Simulation summary

According to r2SCAN+rVV10, a free-standing (011) film of 4 cation layers cut from polar orthorhombic (Pca21) ZrO2 (polar axis c, bare, faces named by its polarization as cut) (remark: not checked against measurements; the film left that phase as it relaxed, and what it became depends on the search) has an effective coordination number in cation layer 1, counted from the positively polarized surface of 5.6, an effective coordination number in cation layer 2, counted from the positively polarized surface of 6.4, an effective coordination number in cation layer 3, counted from the positively polarized surface of 6.4 and an effective coordination number in cation layer 4, counted from the positively polarized surface of 5.6.
According to r2SCAN+rVV10, a free-standing (-111) film of 5 cation layers cut from monoclinic (P21/c) HfO2 (with 1 × (O added as a peroxide) on each face per 44 Å² cell) (remark: not checked against measurements) has a layer-resolved ECoN averaged over both slab faces, cation layer 1 from the surface of 6.2, a layer-resolved ECoN averaged over both slab faces, cation layer 2 from the surface of 6.8 and a layer-resolved ECoN averaged over both slab faces, cation layer 3 from the surface of 6.7.
According to r2SCAN+rVV10, a freestanding Hf0.5Zr0.5O2 membrane with (110) faces and 2 cation layers, derived from the tetragonal P42/nmc polymorph (alternating Hf/Zr planes, 2 F substituting for each of 2 O per 26 Å² per side, indexed to a 3.6 × 3.6 × 5.2 Å cell) (remark: not checked against measurements; the film left that phase as it relaxed, and what it became depends on the search) has a layer-resolved ECoN averaged over both slab faces, cation layer 1 from the surface of 6.9.